{"compound": "triclinic W₄TaS₈Se₂", "space_group": "P1, #1", "method": "r²SCAN+D3(BJ)", "cell length a [Å]": 3.234, "cell length b [Å]": 6.472, "unit-cell parameter c [Å]": 14.11}
{"compound": "monoclinic In₅S₇ (110) surface", "space_group": "C2/m, #12", "system": "3.6 Å film", "method": "PET-MAD-S 1.6 (machine-learned potential)", "γ_surf [J/m2]": 0.36}
{"compound": "monoclinic SrSbS₂I (110) surface", "space_group": "P2₁/m, #11", "system": "16.8 Å film", "method": "r²SCAN+SOC", "remark": "doubtful: it includes the strain energy of another functional's geometry", "γ_surf [J/m2]": 0.14}
{"compound": "CaIr2GaSi", "system": "(100) film, about 8 Å thick (on the ordered crystal's own axes)", "method": "vdW-DF", "computed E_gap [eV]": 0.00}
{"compound": "rocksalt USb (001) surface", "system": "15.2 Å film", "method": "r2SCAN", "net magnetization [μ_B/atom]": 1.47}
{"compound": "SrVZnF6", "space_group": "P312", "system": "(11-20) surface, 8.1 Å film", "method": "vdW-DF-cx", "net magnetization [μ_B/atom]": 0.33}
{"compound": "monoclinic Ga₃In₂P₄Sb", "space_group": "Cm, #8", "system": "C substitutional on P (C_P) (site 4 of 4), 1 in 12", "method": "GAM", "substitutional energy [eV]": 3.16}
{"compound": "RhPt3", "space_group": "Pm-3m", "system": "Pd substituting for Pt, 8.33% Pd", "method": "r2SCAN", "DOS within ~0.4 eV of E_F [states/eV per atom]": 1.565}
{"compound": "rhombohedral Hf₃S₃Se₂Te", "space_group": "R3, #146", "system": "two-dimensional crystal, 1 layer", "method": "HLE16", "remark": "doubtful", "ionization potential [eV]": 6.94}
{"compound": "triclinic NbS₂F₂", "space_group": "P1̄, #2", "system": "two-dimensional crystal, 1 layer", "method": "HSE06+D3", "average nearest-neighbor distance ⟨d_NN⟩ [Å]": 2.065, "thickness between the outermost atoms [Å]": 4.035, "cell length a [Å]": 5.340, "cell length b [Å]": 10.35}
{"compound": "In2Al3PAs4", "space_group": "I-4m2", "system": "neutral Al vacancy (next to 2 As and 2 P), 30-atom cell, from the pure elements", "method": "PET-OMat-S (machine-learned potential)", "formation energy [eV]": 3.95}
{"compound": "Ti₂C", "system": "thin film exposing the (100) face, about 10 Å thick, with Ta for the outermost Ti", "method": "HISS", "computed E_gap [eV]": 0.00}
{"compound": "rhombohedral Cu₆Pt", "space_group": "R3̄m, #166", "system": "neutral Pt-on-Cu antisite defect (Pt_Cu) (site 2 of 3), 28-atom cell, Cu-rich", "method": "HSE06", "remark": "doubtful: it includes the strain energy of another functional's geometry", "formation energy [eV]": 0.50}
{"compound": "orthorhombic Pt₃Ni₃Co₄", "space_group": "Cmmm, #65", "method": "r2SCAN", "ν_H": 0.328, "polycrystalline longitudinal sound velocity [km/s]": 5.036, "polycrystalline transverse sound velocity [km/s]": 2.548, "θ_D^el [K]": 368.9}
{"compound": "orthorhombic Li₃Au₄", "space_group": "Immm, #71", "method": "r²SCAN+SOC", "DOS within ~0.4 eV of E_F [states/eV per atom]": 0.238}
{"compound": "Sc2Te3", "space_group": "R-3", "system": "(11-20) surface, 3.5 Å film", "method": "PBEsol", "ionization potential [eV]": 4.96}
{"compound": "YCoSi", "space_group": "P4/nmm", "system": "neutral Y vacancy, 24-atom cell, from the pure elements", "method": "PET-OMat-S (machine-learned potential)", "formation energy [eV]": 2.91}
{"compound": "monoclinic K₂H₂FeOF₅", "space_group": "C2/c, #15", "method": "r2SCAN", "cell length a [Å]": 9.720, "cell length b [Å]": 7.893, "unit-cell parameter c [Å]": 7.846}
{"compound": "orthorhombic Bi₄Y₃La₂Sb", "space_group": "Imm2, #44", "method": "MACE-MPA-0 (machine-learned potential)", "G_Hill [GPa]": 28.52, "E_VRH [GPa]": 71.77, "maximum zone-centre vibrational frequency of the computational cell [cm^-1]": 140.2, "energy relative to the composition-weighted average of La₅Bi₄Sb and Y₅Bi₄Sb in their Immm forms [meV/atom]": 14.29, "ν_H": 0.258, "polycrystalline longitudinal sound velocity [km/s]": 3.432}
{"compound": "tetragonal Mo₂TaTi", "space_group": "P4/mmm, #123", "method": "r²SCAN+SOC", "DOS within ~0.4 eV of E_F [states/eV per atom]": 1.177}
{"compound": "tetragonal Zr₅Sc₄ (110) surface", "space_group": "I4/mmm, #139", "system": "13.5 Å film", "method": "PBEsol", "work function Φ [eV]": 3.34}
{"compound": "cubic AlCuPdRh", "space_group": "F4̄3m, #216", "system": "neutral Al-on-Rh antisite defect (Al_Rh), 32-atom cell, from the pure elements", "method": "N12", "formation energy [eV]": 1.00}
{"compound": "MnPdTe4", "space_group": "C2/m", "method": "HSE06", "computed E_gap [eV]": 0.00}
{"compound": "tetragonal ZnPdTi₂ (100) surface", "space_group": "I4/mmm, #139", "system": "7.7 Å film", "method": "mBEEF", "remark": "doubtful: it includes the strain energy of another functional's geometry", "γ_surf [J/m2]": 1.67}